cubic Y2O3 [Ia-3], Ca on Y's site next to Ge on Y's site, charge 0, on the Y site with 6 O at 2.25 to 2.33 Å | r2SCAN | QTAIM charge of a single Y atom 4.9 Å away from the defect centre: 2.21 e | QTAIM charge of a single Y atom 6.0 Å away from the defect centre: 2.20 e
non-crystalline La2Si2O7, reaction La-O + H2S → La-SH + H-O of one molecule with one La-O bond, mean from a sample of 2 typical bonds | r2SCAN on r2SCAN+rVV10 geometries (remark: the same calculation in r2SCAN+rVV10 missed its lab check on reaction energies; a learned potential made the glass; the search is unsure in glasses with a metal; at some sites the attacked bond doesn't fully break) | reaction energy relative to the gas-phase molecule and the pristine glass (negative = exothermic): 1.41 eV